Computed values

r2SCAN ΔSCF on r2SCAN+rVV10 geometries predicts that an O atom (in CHCl3MoO2; bonded to C and Mo; accepting an H bond from O; one of 2 alike) of the adsorbed product of the step O-MoCl4* + HCOOH → O-MoCl3(O2CH)* + HCl (earlier: MoCl5 binds at O-H and loses Cl as HCl) on (101) surface of α-cristobalite SiO2 with a single-silanol density of 4.9 nm⁻² (coverage 0.61 per nm²) (remark: its lab check passed, but had no case like this; the product may have lower forms) has a core-level O 1s binding energy (from the vacuum level of the adsorbate-free surface, calibrated to one measured line) of 538.81 eV, a core-level O 1s binding-energy shift (relative to the substrate's own line) of 0.83 eV, an initial-state part of the O 1s shift (relative to the substrate's own line) of 1.35 eV and a final-state (screening) part of the O 1s shift (relative to the substrate's own line) of -0.52 eV.

harmonic transition-state theory on optB88-vdW//rev-vdW-DF2 gives the reaction Ti(CH3NCH2)(N(CH3)2)Cl2* → Ti(N(CH3)2)Cl2* + CH3NCH2* on Si/Ti-terminated C54-TiSi2(131) (axes a < b < c) (remark: the same calculation in rev-vdW-DF2 missed its lab check on barriers) a log10 of the forward rate constant in s⁻¹ (200 °C) of 9.9, a log10 of the forward rate constant in s⁻¹ (300 °C) of 10.4, a log10 of the forward rate constant in s⁻¹ (400 °C) of 10.7 and a log10 of the backward rate constant in s⁻¹ (300 °C, per site at unit coverages) of 3.1.

transition-state theory on optB88-vdW//r2SCAN+rVV10 (no better than guessing on published processes) gives the initial uptake of bis(tert-butylimido)bis(dimethylamido)molybdenum with no inhibitor on bare TiN(100) versus amorphous SiO2 with 4.1 OH per nm² (precursor at 10 Pa) (remark: r2SCAN+rVV10 missed its lab check on sticking probabilities; first steps on ideal surfaces, not a film's selectivity; one patch of a glass that a learned potential made; the slab has a lower form; this approach missed its lab check on selectivity; uptake on SiO2 may be too high; uptake on TiN(100) may be too high) a log10 of the uptake rate on TiN(100) over that on SiO2 (150 °C) of 0.0, a log10 of the uptake rate on TiN(100) over that on SiO2 (250 °C) of 0.0 and a log10 of the uptake rate on TiN(100) over that on SiO2 (350 °C) of 0.0.

rev-vdW-DF2 predicts that BF_ads → B_ads + F_ads on the (0001) surface of ruthenium has a B-F distance in the transition state (breaking bond) of 2.22 Å, a magnitude of the transition state's imaginary frequency (rigid slab) of 192 cm-1, a net Bader charge on the adsorbate in the transition state of -0.45 e and a zero-point correction to the forward barrier of -0.03 eV.

r2SCAN meta-GGA predicts that an O atom (neighbours Ga at 1.82 Å (which has 4 O), Ga at 1.86 Å (4 O), In at 2.23 Å (6 O); 2.54 Å from the defect) at an O vacancy holding one H (charge +1; as H on metal; the missing O was bonded to 1 In, 1 Ga and 2 Zn; nearest metals Ga at 2.0 Å, Zn at 2.2 Å, Zn at 2.4 Å, In at 3.0 Å and Ga at 3.1 Å) in InGaZnO4 in the amorphous state (remark: such values missed their lab check; a learned potential made the glass) has a quadrupole coupling C_Q of ¹⁷O of 5.22 MHz and a field-gradient asymmetry η of 0.55.

r2SCAN on r2SCAN+rVV10 geometries gives a surface O atom (bonded to Si, and to Mo of the adsorbate; level with the adsorbate-free surface's top heavy atom) beside the adsorbed product of the step O-H* + MoO2Cl2 → O-MoO2Cl* + HCl on Si(100)-2×1 surface saturated with H–Si–Si–OH dimers, all oriented the same way within a row (coverage 0.85 per nm²) (remark: the product may have lower forms) a Bader charge of O (ground state) of -1.33 e and a Bader charge of O (with the core hole, counting its charge) of -0.82 e.

HSE06 hybrid DFT gives a C dopant on an O site (C_O) in ordered Hf0.5Zr0.5O2 in Pc (an ordered alloy, in its lowest form at each charge) (remark: the supercell may bias an open shell's anisotropy; not checked against measurements) a lowest principal value of the elastic dipole (positive if it expands the crystal) (charge +3, Fermi level at the valence band top) of 6.3 eV, a middle principal value of the elastic dipole (positive if it expands the crystal) (charge +3, Fermi level at the valence band top) of 8.9 eV and a highest principal value of the elastic dipole (positive if it expands the crystal) (charge +3, Fermi level at the valence band top) of 15.9 eV.

r2SCAN+rVV10 predicts that F-substituted, initially bare wurtzite ZnO(10-10) (8.9 O nm⁻² removed, 2 F added per O removed) (1.34 nm² cell) (remark: from a provisional projection) has a mean F-Zn ICOHP (added F bonded to 4 Zn, with at least one of those over 0.6 Å above it) of -0.87 eV and a mean F-Zn bond order ICOBI (added F bonded to 4 Zn, with at least one of those over 0.6 Å above it) of 0.09.

PBE0-D3(BJ)//ωB97X-D3(BJ) predicts that the gas-phase ion-pair formation e⁻ + Rh(SiH3)(CO) → Rh(SiH3)⁻ + CO⁺ + e⁻ (remark: not checked against measurements) has a thermochemical threshold energy at 0 K of 14.84 eV.

DLPNO-CCSD(T)/CBS//B3LYP-D4 plus ωB97M-V/SMD solvation predicts that the aqueous reaction HOOCCOOH + Si(OH)3(OAl(OH)2(H2O)) → Al(OH)2(OC(O)(C(O)(OH)))(H2O) + Si(OH)4 (undissociated molecules at 1 mol/L in pure water, no explicit solvent) (remark: checked against only a few measurements) has a Gibbs energy of reaction at 25 °C of -0.5 kJ/mol.

ωB97M-V//ωB97X-D3(BJ) predicts that the gas-phase dissociative electron attachment e⁻ + O2CH → CO2 + H⁻ (parent molecule: the neutral radical of the formato ligand) (remark: not checked against measurements) has a thermochemical threshold energy at 0 K of -1.31 eV.

HSE06 (partly with r2SCAN force constants) + T-matrix and Boltzmann transport gives Al on Si's site in 3C-SiC in F-43m (charge -1, no free-carrier scattering, 1e20 defects/cm³) (remark: the same calculation in r2SCAN missed its lab check on dopants that give free carriers; the defect's scattering is probably a little low) a lattice thermal conductivity at 200 K of 816 W/(m K), a lattice thermal conductivity at 400 K of 323 W/(m K) and a lattice thermal conductivity at 600 K of 203 W/(m K).